Simulation summary

crystal & space group & case & method & remark & result \\
\hline
a-InGaZnO (In:Ga:Zn = 5:1:3) & - & O atom (bonded to 2 In and 1 Zn; to 2 In and 2 Zn without the defect; 1.71 Å from the defect) at an O vacancy holding two H (charge +2; as one H on metal and a hydroxyl; the missing O was bonded to 3 In and 1 Zn; nearest metals In at 2.1 Å, In at 2.1 Å, In at 2.6 Å, Zn at 2.7 Å and In at 3.6 Å) & LAK on r2SCAN geometries & such values missed their lab check; a learned potential made the glass; includes a lasting rearrangement of the glass & quadrupole coupling C_Q of ¹⁷O 3.17 MHz \\
gaseous ZrClI & - & name: chloroiodozirconium & PBE0-D3(BJ)//ωB97X-D3(BJ) & not checked against measurements; a ground state's spin is unsure & adiabatic electron affinity 1.35 eV \\
NH$_{3}$* + F* -> NH$_{2}$* + HF* step on the Al-terminated RuAl(100) slab & - & - & harmonic transition-state theory on optB88-vdW//rev-vdW-DF2 & the same calculation in rev-vdW-DF2 missed its lab check on barriers; a lower minimum lies just before the saddle & log10 of the forward rate constant in s⁻¹ (200 °C, per site at unit coverages) -5.8; log10 of the forward rate constant in s⁻¹ (300 °C, per site at unit coverages) -2.7; log10 of the forward rate constant in s⁻¹ (400 °C, per site at unit coverages) -0.5 \\
amorphous In-Zn-O with In:Zn = 1:5 & - & Zn atom (with a share of the trapped electrons; neighbours O at 1.89, 1.98 and 2.06 Å; nearest metal Zn at 2.46 Å; 2.44 Å from the defect) at interstitial H (charge -1; as a hydroxyl; nearest metals Zn at 2.4 Å, Zn at 2.5 Å, Zn at 2.5 Å, Zn at 2.5 Å and Zn at 2.6 Å) & DFT (r2SCAN) & such values missed their lab check; a learned potential made the glass; it may ionize in a larger cell; metals trap two of the electrons, and in HSE06 such forms are almost never as stable as charge +1; the sign means little, as η is near 1 & quadrupole coupling C_Q of ⁶⁷Zn 23.4 MHz; field-gradient asymmetry η 0.94 \\
HI adsorbate on Ni(111) & - & - & r2SCAN+rVV10//rev-vdW-DF2 & the same calculation in rev-vdW-DF2 missed its lab check; some starts fell apart, so it may be short-lived & adsorption energy (negative if bound) -0.66 eV \\
gas-phase dissociative ionization e⁻ + InCl(OiPr) → In(OiPr) + Cl⁺ + 2 e⁻ & - & - & ωB97M-V//ωB97X-D3(BJ) & not checked against measurements & thermochemical threshold energy at 0 K 15.05 eV \\
the reaction CH3* + O* → CH2* + OH* on Co(0001) & - & - & r2SCAN+rVV10//rev-vdW-DF2 & the same calculation in rev-vdW-DF2 missed its lab check & activation barrier from the separately adsorbed reactants 1.20 eV \\
a-InGaZnO (In:Ga:Zn = 2:3:1) & - & In atom (neighbours O at 2.08, 2.20, 2.25, 2.32, 2.33 and 2.34 Å; nearest metal Ga at 3.04 Å; 4.57 Å from the defect) at an O vacancy (charge +1; the missing O was bonded to 2 In and 2 Ga; nearest metals Ga at 1.9 Å, In at 2.3 Å, Ga at 2.5 Å, In at 2.8 Å and In at 3.6 Å) & HSE06 on r2SCAN geometries & a learned potential made the glass; it may ionize in a larger cell; this form is never the stable one in HSE06 & net s spin on the atom (in its PAW sphere) 0.002 electrons; net p spin on the atom (in its PAW sphere) 0.001 electrons; net d spin on the atom (in its PAW sphere) 0.000 electrons \\
HfZrO$_{4}$ (hafnium zirconium oxide) & Pc & pair made of interstitial oxygen and interstitial oxygen, polar orthorhombic phase, Hf and Zr in alternate (001) planes, charge -1, spin 1/2, about C1 symmetry, nucleus: O with 1 O at 2.01 Å, 2 Zr at 2.06 to 2.10 Å and 1 Hf at 2.31 Å, part of the defect, 2.01 Å from the atom with the most spin & hybrid DFT (HSE06) & this charge is never the stable one & net p spin on the atom (in its PAW sphere) 0.320 electrons \\
the reaction NbHCp2* → NbH(Cp)* + (Cp)* on Si-terminated NbSi2(10-12) & - & - & harmonic transition-state theory on optB88-vdW//rev-vdW-DF2 & the same calculation in rev-vdW-DF2 missed its lab check on barriers; the barrier may be far too high, as the path may not begin at the reactant's lowest pose; the saddle is mainly another motion than the bond's breaking & log10 of the forward rate constant in s⁻¹ (200 °C) 0.0; log10 of the forward rate constant in s⁻¹ (300 °C) 2.4; log10 of the forward rate constant in s⁻¹ (400 °C) 4.0; log10 of the backward rate constant in s⁻¹ (300 °C, per site at unit coverages) -6.6 \\
freestanding HfO$_{2}$ membrane with (011) faces and 6 cation layers, derived from the polar oIII polymorph (Pca2_1) & - & polar axis c, with 3 H2O taken up on each face and 1 × (H⁺ taken off on the positive face and H⁺ added on the negative face) per 37 Å² cell & r2SCAN+rVV10 & not checked against measurements; some molecules are loosely bound and turn easily; sensitive to the arrangement of H & vacuum level at the polarization's positive face minus that at its negative face -0.21 eV; change in ionisation energy from the bare film (from the bulk band edge, mean of both faces) -0.08 eV \\
BaAl$_{2}$Ge$_{2}$ (barium aluminum germanide) & I4/mmm & r2SCAN structure & r2SCAN + Boltzmann transport with a constant mean free path & this method missed its lab check & ordinary weak-field Hall coefficient at 295 K (negative if electron-like) (field along a) 21.1 ×10⁻¹⁰ m³/C; ordinary weak-field Hall coefficient at 295 K (negative if electron-like) (field along c) -5.31 ×10⁻¹⁰ m³/C; ordinary weak-field Hall coefficient at 295 K (negative if electron-like) (averaged over directions) 12.3 ×10⁻¹⁰ m³/C \\
Ni diffusion along the Σ5 (001) twist grain boundary in fcc Cu & - & - & RPBE & the same calculation in r2SCAN missed its lab check & energy of the substitutional Ni above the most stable state of Ni there 0.00 eV; energy of the pair of substitutional Ni and a vacancy on Cu sites above the most stable state of Ni there 0.52 eV \\
(100) face of silicon, 2×1 reconstructed and covered with one hydrogen per dimer atom, after 1.7 hydrogen atoms per square nanometer are swapped for chlorine & - & recoil ejection of Cl from the surface, kick along the outward normal to the Cl atom, which has 1 Cl-Si bond to the surface and is outermost, 1.18 nm² cell at 0 K & PBEsol on r2SCAN geometries & the same calculation in r2SCAN missed its lab check on differences between elements' cohesive energies & frozen-atom removal energy (to take neutral Cl far away with every atom frozen) 4.40 eV \\
a-InGaZnO (In:Ga:Zn = 3:1:2) & - & O atom (bonded to 1 In, 1 Ga and 1 Zn; 2.60 Å from the defect) at interstitial H (charge -1; as H on metal; nearest metals Zn at 1.6 Å, Zn at 1.7 Å, Ga at 3.1 Å, In at 3.3 Å and In at 3.3 Å) & HSE06 on r2SCAN geometries & such values missed their lab check; a learned potential made the glass; usually not the lowest form at this charge & quadrupole coupling C_Q of ¹⁷O 4.81 MHz \\
Ir & Fm$\bar{3}$m & freestanding 1.16-nm-thick (100)-oriented thin film, 6 atomic layers, with 6.7 Cl atoms/nm² adsorbed in an ordered layer on the top face, 300 K, current along [011], by projection on atomic spheres & DFT (r2SCAN) & - & share of the ballistic conductance (layer 6 from the top) 19.0 % \\
the gas-phase dissociative electron attachment e⁻ + SnCl4(NH3) → SnCl4⁻ + NH3 & - & - & r2SCAN-D4//ωB97X-D3(BJ) & not checked against measurements & thermochemical threshold energy at 0 K -1.93 eV \\
pair of neutral Be and Na atoms in vacuum & - & lowest electronic state found, spin-unrestricted & scalar-relativistic r2SCAN & - & net number of unpaired spins (1.2 Å apart) 1; net number of unpaired spins (1.3 Å apart) 1; net number of unpaired spins (1.4 Å apart) 1; net number of unpaired spins (1.5 Å apart) 1; net number of unpaired spins (1.6 Å apart) 1; net number of unpaired spins (1.8 Å apart) 1 \\
a parallel bilayer of MoSe2 in AbA BcB stacking & - & sites lettered from the bottom, anions in capitals, doped by two symmetric gates, carriers at 300 K, atoms held fixed, steps are vacuum above minus below, each extrapolated to the plane midway between the outermost atoms & rev-vdW-DF2 with spin-orbit coupling & the same calculation in r2SCAN+rVV10 missed its lab check & electrostatic potential step with 3×10¹³ holes per cm² -35.1 mV; electrostatic potential step with 1×10¹³ holes per cm² -48.3 mV; electrostatic potential step with 0.3×10¹³ holes per cm² -52.8 mV; electrostatic potential step with no carriers -54.7 mV; electrostatic potential step with 0.3×10¹³ electrons per cm² -50.9 mV; electrostatic potential step with 1×10¹³ electrons per cm² -43.1 mV \\
elementary step CNH$_{2}$* → CNH* + H* at the Co/Si-terminated (100) surface of CoSi & - & - & rev-vdW-DF2 & this method missed its lab check & activation barrier from the adsorbed reactant 0.78 eV \\
interstitial H in amorphous Ga-Zn oxide (Ga:Zn = 1:1) & - & 162-atom sample no. 4 & hybrid DFT (HSE06) & a learned potential made the glass; the activation energy is too high, to judge by measurements & long-range migration barrier from the deepest site (charge +1) 1.31 eV \\
wurtzite GaN & P63mc & interstitial O & DFT (r2SCAN) & the spin is unsure; a lower state may be missing & unpaired electrons (charge +1) 1; unpaired electrons (charge 0) 0.0; unpaired electrons (charge -2) 0.0; local moment on the O atom (charge +1, in its PAW sphere) 0.11 μB \\
otherwise bare Si(001)-2×1 with one Ge atom in the nearest like top site that isn't bonded to the site & - & reaction H* + H* → H2(g) (recombinative desorption) at the two atoms of one dimer (Si-H and Si-H), 2.36 nm² cell & r2SCAN+rVV10 & - & H-H distance at the transition state (a bond that the reaction forms) 0.99 Å; Si-H distance at the transition state (a bond that the reaction breaks, shorter of two) 1.67 Å; Si-H distance at the transition state (a bond that the reaction breaks, longer of two) 2.04 Å; lower bound on the transition state's imaginary frequency 891 cm-1 \\
gaseous Si(NH2)(OMe)2⁺ & - & singlet, cation of: amidodimethoxosilicon & ωB97X-D3(BJ) & - & zero-point energy 3.097 eV \\